Calculated properties

[r²SCAN+U] NiAu2GeO4 (space group P2/m): maximum local magnetic moment = 1.68 Bohr magnetons, saturation magnetization = 0.00 T, magnetic energy difference ΔE = E_other − EFM (lowest-energy other order) = -5 meV per magnetic atom
[r2SCAN] BiLiS2 (space group #166): low-frequency dielectric constant = 184.6
[r²SCAN+U+rVV10] WCl3 (space group P63/mcm): elastic shear modulus = 6 GPa, modulus of elasticity = 15 GPa
[r2SCAN] AgCuGa2O4 (space group P-6m2): calculated density = 6.78 g/cc, ΔE vs. competing phases = 29 meV atom⁻¹, E_coh = 4.41 eV/atom
[rev-vdW-DF2] CuTe5 (space group #164): average volume per atom = 27.6 Å³/atom
[r²SCAN+rVV10] Ca2O8PdV2 (space group #14): magnetic moment per atom = 0.00 μB per atom
[AMSET without the carriers' screening of phonons (r²SCAN's bands fitted to HSE06's, with spin-orbit coupling)] Ga6LiSi (space group #36): relative contribution of polar optical phonons to hole scattering in the pure crystal at 900 K = 91 %, best-to-worst-axis S²σ ratio at 900 K from AMSET, at the hole concentration that maximises the best-axis S²σ = 8.2, p-type PF_max (AMSET, best axis, 900 K) = 59.7 μW/(cm K²), electrical conductivity σ computed with AMSET for 10¹⁹ cm⁻³ hole doping at 900 K = 64 S/cm, hole drift mobility μ computed using AMSET at a carrier density of 10¹⁹ cm⁻³ and 900 K = 40 cm²/(V s)
[r²SCAN+rVV10] GeHg2Te4 (space group #82): average volume per atom = 32.6 Å³/atom
[QSGW] GaSb: calculated band gap = 0.99 eV; vs measured: band gap = 0.7 eV (ZnS type, 298 K)
[r2SCAN] wurtzite AlN (space group P63mc), temperature: 300, grain: 20: c-axis lattice thermal conductivity at room temperature from the Boltzmann transport equation with r2SCAN = 311.82 W/(m·K); vs measured: thermal conductivity = 180 W/(m K) (substrate ceramic)
[r2SCAN] O5V2 (space group #75): r2SCAN electronic dielectric constant = 5.57; vs measured: O5V2 (Pmmn): electronic permittivity = 4
[r²SCAN+rVV10] (102) ordered In0.5Ga0.5S surface (space group #10): surface formation energy = 0.65 J m-2
[Boltzmann equation in the hybrid HSE06] MnO6PdPt2 (space group #10): off-diagonal share of the lattice thermal conductivity at room temperature in an HSE06 BTE calculation = 0.59 %, phonon ⟨Γ/ω⟩ at room temperature (HSE06, BTE) = 0.92 %
[r2SCAN] Pt3Ga2 (space group R-3m): magnetic moment per atom = 0.00 μB per atom
[r²SCAN+rVV10] AlGaMg3Te4 (space group #119): calculated Kane parameter Ep for the transition across the lowest direct bandgap = 0.11 eV
[the Bethe-Salpeter equation (on r²SCAN's bands)] glaserite-type Cs1.5Na0.5MoO4, gap: G0W0: S1 exciton binding energy (BSE) = 2.939 eV, energy offset ΔE of the lowest optically bright exciton from the lowest singlet state = 349 meV, energy difference ΔE between the first non-dark singlet state and the lowest singlet state = 74 meV, total oscillator strength of the lowest bright exciton = 0.22 per nm³, lowest bright exciton oscillator strength for optimally polarised light = 0.3 per nm³, energy of the lowest singlet exciton relative to the lowest triplet = 440.6 meV
[HSE06] GaMo2O8Re (space group #8): calculated min. direct gap = 2.21 eV
[HSE06] AsB3Se2 (space group #160): calculated min. direct gap = 2.97 eV
[r²SCANh] rock-salt NSc: ΔHf = -2.21 eV/atom; vs measured: formation enthalpy = -75 kcal/mol (298 K)
[r2SCAN] BaLa4O13Si3 (space group #11): r2SCAN electronic dielectric constant = 3.51
[r²SCAN+D4] O9Se2Ta2 (space group #12): calculated band gap = 3.14 eV
[an independent-particle absorption spectrum (r²SCAN, shifted to HSE06's gap)] perovskite BiInO3 (space group #33), gap: HSE06, wavelength: 589, thickness: 500: calculated absorption onset offset E_onset − Eg = 0.14 eV, n(589 nm) = 2.34, birefringence at a wavelength of 589 nm = 0.074
[r2SCAN] H6HoMgRu (space group #216) (remark: 4f levels left out): calculated band gap = 0.00 eV
[r2SCAN] O7STe2 (space group #31): ΔHf = -1.21 eV/atom
[r2SCAN] chalcopyrite As2CdSi: calculated density = 5.03 g/cc, ΔE vs. competing phases = -48 meV atom⁻¹, E_coh = 3.07 eV/atom; vs measured: density = 5.12 g/cm³ (chalcopyrite, 298 K, X-ray)
[r²SCAN+rVV10] Sn(TeO3)2 (space group P21/c), (10-2) surface: ionization potential (IP) = 7.20 eV
[G0W0@r²SCAN (with r²SCAN's spin-orbit coupling added)] B2GaO6Sc (space group #148): smallest direct bandgap in single-shot GW (G₀W₀) with spin–orbit effects = 8.02 eV, calculated offset of the smallest direct gap above the band gap in G0W0 with SOC = 0.20 eV
[r2SCAN] AgAl4F24Na11 (space group #146): clamped-ion dielectric permittivity ε(∞) = 1.89, lowest Γ-point optical vibrational wavenumber = 37 cm⁻¹, maximum phonon frequency ω_max at Γ (with NAC) = 674 cm⁻¹, mean polar phonon frequency = 70 cm⁻¹
[r2SCAN] (100) B2MoO6 surface (space group #5) (remark: perhaps lowered by a distortion): surface formation energy = 0.80 J m-2
[r2SCAN] MnBe2Al4 (space group Cmcm): calculated density = 3.20 g/cc, ΔE vs. competing phases = 162 meV atom⁻¹, E_coh = 3.58 eV/atom, DOS at EF = 0.30 per eV per atom
[PBEsol] delafossite CuLaO2: EST (electron, polaron equations) = 0.17 eV, self-trapped electron level below the conduction band edge (polaron equations) = 0.97 eV, self-trapped electron radius r_rms = 3.0 angstrom, maximum atomic displacement around the self-trapped electron = 0.390 angstrom
[G0W0@r²SCAN] CdCu (space group #221): hot-electron lifetime at 2 eV (G0W0) = 24.6 fs, electron inelastic mean free path λ at 2 eV in the G0W0 approximation = 26.1 nm, electron inelastic mean free path λ at 5 eV in the G0W0 approximation = 6.3 nm, inelastic lifetime τ of 2 eV holes in the G0W0 approximation = 17.8 fs, hole IMFP at 2 eV (G0W0) = 12.8 nm